DFT results

crystal; functional; remark; mean Z*_Hf [e]; mean Z*_Nb [e]; mean Z*_O [e]; mean Z*_Ta [e]
amorphous Ta73Hf19Nb8 oxide; r²SCAN+rVV10; a learned potential made the glass; 5.43; 5.91; -2.49; 6.11